{"formula": "MgTi4Se8", "sg": "R-3m", "xc": "hybrid DFT (HSE06)", "calculated smallest direct band-gap energy E_g,dir [eV]": 0.16}
{"formula": "SrPd9Ga2", "sg": "I41/amd", "xc": "DFT (r2SCAN)", "ρλ along the worst axis [×10⁻¹⁶ Ω m²]": 19.5}
{"formula": "NiCu", "sg": "#62", "xc": "DFT (r2SCAN)", "Curie temp. [K]": 172, "mean-field critical temperature [K]": 258, "Curie-Weiss temperature θ_CW [K]": 258, "magnon band width [meV]": 543}
{"formula": "NbV2Ir", "sg": "#40", "xc": "DFT (r2SCAN)", "calculated VBM–CBM gap [eV]": 0.00}
{"formula": "Cr2NiPt6", "sg": "#69", "xc": "DFT (r2SCAN)", "Fermi-level DOS including spin-orbit effects [per eV per atom]": 0.70, "spin-orbit-corrected cohesive energy E_coh [eV per atom]": 5.01}
{"formula": "Ca2MnAlO6", "sg": "#14", "xc": "r2SCAN+U", "3d orbital population per Mn atom (occupied states)": 4.8, "occupied Mn 3d band centre relative to E_F [eV]": -3.76, "3p orbital population per Al atom (occupied states)": 0.6, "occupied Al 3p band centre relative to E_F [eV]": -4.09, "2p orbital population per O atom (occupied states)": 5.1, "occupied O 2p band centre relative to E_F [eV]": -2.34}
{"formula": "Ba3Zn4Sn2", "sg": "#12", "xc": "DFT (r2SCAN)", "5p orbital population per Sn atom (occupied states)": 4.2, "occupied Sn 5p band centre relative to E_F [eV]": -1.59}
{"formula": "CaBi2Se4", "sg": "#63", "xc": "r2SCAN+rVV10", "m*_DOS (electrons) [m₀]": 0.27, "conduction-band effective DOS at room temperature [per cm³]": 3.5e+18, "energy difference between the first and second conduction bands [eV]": 0.08, "hole effective mass [m₀]": 0.58, "m_h* (DOS) [m₀]": 1.1, "effective valence band density of states (300 K) [per cm³]": 3e+19}
{"formula": "Sr3InTi2O9", "sg": "P-3m1", "xc": "DFT (r2SCAN)", "atomic volume [A^3/atom]": 12.8}
{"formula": "KBCl4", "sg": "#11", "xc": "r2SCAN+rVV10", "average net Bader charge per K atom [e]": 0.88, "average net Bader charge per B atom [e]": 2.05, "average net Bader charge per Cl atom [e]": -0.73}
{"formula": "Ba4SbTe2I", "sg": "P2/m", "xc": "r2SCAN+rVV10", "calculated smallest direct gap including spin–orbit coupling (SOC) [eV]": 0.41}
{"formula": "CaCuGe2O6", "sg": "#14", "xc": "r2SCAN+U", "average net Bader charge per Ca atom [e]": 1.66, "average net Bader charge per Cu atom [e]": 1.26, "average net Bader charge per Ge atom [e]": 2.46, "average net Bader charge per O atom [e]": -1.31}
{"formula": "Ti4InGeC2", "sg": "#187", "xc": "DFT (r2SCAN)", "mean imaginary dielectric constant ε₂ due to interband transitions at wavelengths of 800 to 2500 nm": 30}
{"formula": "AgIn5", "sg": "#65", "xc": "DFT (r2SCAN)", "lightness (L*)": 96, "CIE 1976 a* coordinate": 0.00, "b* coordinate in CIELAB colour space": 0.00, "C* (CIELAB color)": 0.00}
{"formula": "Zr3Pd4Zn4", "sg": "#71", "xc": "DFT (r2SCAN)", "abs. cross section per particle volume (small sphere in water, 400–700 nm) [μm²/μm³]": 18, "abs. cross section per particle volume (small sphere in water, 700–1350 nm) [μm²/μm³]": 4.7}
{"formula": "FeOF", "sg": "#14", "xc": "r2SCAN+U", "highest spin moment in any atom-centred sphere [Bohr magnetons]": 3.81, "average spin splitting in the highest 1 eV of occupied states [eV]": 0.072, "mean spin splitting ⟨ΔE_s⟩ of the empty bands (lowest 1 eV) [eV]": 0.023, "total energy of the lowest non-AM ordering minus that of the lowest AM ordering [meV per magnetic atom]": 12, "observed": "FeOF (P42/mnm): ordered moment 4.8 μB (for Fe, 4.2 K)"}